Computed values

When the reaction Mo(CO)6 → Mo(CO)5* + CO* (and then CO leaves to the gas) on Cu(100) + ½ ML Cl (4-fold hollow, c(2×2)) (1.01 nm² surface unit cell, gas-phase pressure of 10 Pa) is calculated with transition-state theory on r2SCAN+rVV10 (remark: this method missed its lab check on sticking probabilities; an upper limit), the log10 of the net turnover frequency in s⁻¹ at 150 °C, neglecting competing reactions is -12.6, the log10 of the net turnover frequency in s⁻¹ at 250 °C, neglecting competing reactions is -10.1, the log10 of the net turnover frequency in s⁻¹ at 350 °C, neglecting competing reactions is -8.3 and the log10 of the net turnover frequency in s⁻¹ at 450 °C, neglecting competing reactions is -7.0.